compound	system	method	remark	result
bare β-Si3N4(0001)	N atom (in C10H29N5Ta; bonded to 2 C and Ta; N-C 1.45 to 1.46 Å, N-Ta 1.99 Å) of reacted Ta(NMe2)5 (split into C8H23N4Ta (on N and Si), H (on N) and C2H6N (on Si)), coverage 0.67 per nm²	r2SCAN ΔSCF on r2SCAN+rVV10 geometries	its lab check passed, but had no case like this; the surface is metastable, as it has a lower form; other products may be lower	core-level N 1s binding energy (from the vacuum level of the adsorbate-free surface, calibrated to one measured line) 404.43 eV; core-level N 1s binding-energy shift (relative to the substrate's own line) 1.79 eV; initial-state part of the N 1s shift (relative to the substrate's own line) 1.87 eV; final-state (screening) part of the N 1s shift (relative to the substrate's own line) -0.08 eV
OH-terminated m-ZrO2(-111) (4.5 bridging OH nm⁻²)	N atom (in C7H11NZr; bonded to 2 C and Zr, and to Zr of the surface) of the adsorbed product of the step O-H* + O-Zr(C5H5)(NMe2)2* → (O)2Zr(C5H5)(NMe2)* + HNMe2 (earlier: ZrCp(NMe2)3 binds at O-H and loses NMe2 as HNMe2), coverage 0.75 per nm²	PBEsol ΔSCF on r2SCAN+rVV10 geometries	its lab check passed, but had no case like this; the product may have lower forms	core-level N 1s binding energy (from the vacuum level of the adsorbate-free surface, calibrated to one measured line) 402.75 eV
fluorinated monoclinic HfO2(-111) with a surface F density of 18.3 × 10¹⁴ cm⁻²	N atom (bonded to 3 H, and to Hf of the surface; donating an H bond to F) of intact adsorbed NH3, coverage 0.76 per nm²	r2SCAN ΔSCF on r2SCAN+rVV10 geometries	its lab check passed, but had no case like this; the surface is metastable, as it has a lower form; a bond of the surface opens	core-level N 1s binding energy (from the vacuum level of the adsorbate-free surface, calibrated to one measured line) 406.88 eV